| formula | space group | functional | width of the hyperbolic frequency range [eV] | average interband ε₂ between 800 and 2500 nm |
|---|---|---|---|---|
| La2Rh3Al5 | Ibam | DFT (r2SCAN) | 0.00 | 37 |
| Ba2Au3Al5 | Ibam | DFT (r2SCAN) | 0.00 | 35 |
| Ca3Cu4Zn4 | Immm | DFT (r2SCAN) | 0.00 | 37 |
| LaCuAl11 | C2/m | DFT (r2SCAN) | 0.00 | 94 |
| CaLaRhAu | Amm2 | DFT (r2SCAN) | 0.00 | 26 |
| Ba5YS6 | C2/m | r²SCAN+rVV10 | 0.00 | 0.83 |
| Sc2Cu2Ga3 | Cmcm | DFT (r2SCAN) | 0.00 | 36 |
| MgNi3In2 | Cmmm | DFT (r2SCAN) | 0.00 | 17 |
| MgCuIn4 | I4/mcm | DFT (r2SCAN) | 0.00 | 74 |
| CaZnAl | R-3m | DFT (r2SCAN) | 0.00 | 55 |
| LaRuIr2Al4 | R-3m | DFT (r2SCAN) | 0.00 | 29 |
| Au2BiSb | Pmmn | r²SCAN+rVV10 | 0.00 | 41 |
| Ti3PdO | I4/mcm | DFT (r2SCAN) | 0.00 | 39 |
| La2Au3Zn4Ge | P-4m2 | DFT (r2SCAN) | 0.00 | 42 |
| CaSn4 | Cmcm | DFT (r2SCAN) | 0.00 | 66 |
| LaZn2 | P6/mmm | DFT (r2SCAN) | 0.00 | 36 |
| Mg6Ir2Cu | P-3m1 | DFT (r2SCAN) | 0.00 | 41 |
| Y4Ni4In | C2/m | DFT (r2SCAN) | 0.00 | 39 |
| PdBiSb | P21/m | r²SCAN+rVV10 | 0.00 | 41 |
| TaAgAu2 | P4/mmm | DFT (r2SCAN) | 0.00 | 32 |
| Ca3Ni6Sn5 | Immm | DFT (r2SCAN) | 0.00 | 33 |
| Sc2AgAl3 | P-6m2 | DFT (r2SCAN) | 0.00 | 29 |
| Ba2Pd4SbAs3 | P-4m2 | DFT (r2SCAN) | 0.00 | 30 |
| La2CuAgAs2O2 | P-4m2 | DFT (r2SCAN) | 0.66 | 5.7 |